Computed values

Cd2HgO3(11-20) surface in R-3m, film 3.4 angstroms in thickness by HSE → calculated minimum vertical band gap 2.557 eV
Sn2SiGe3 in I-4m2 by MGGAC → calculated minimum vertical band gap 0.862 eV
Cu2SiSeTe2(110) surface in Cmc2_1, film 12.1 angstroms in thickness by GGA-PBEsol → calculated minimum vertical band gap 0.500 eV
SnTeS4 in Pmn21, sheet, 1 layer by HSE06+D3(BJ) → calculated minimum vertical band gap 1.649 eV, directional harmonic mean hole mass ⟨1/m_h*⟩⁻¹ 0.479 mₑ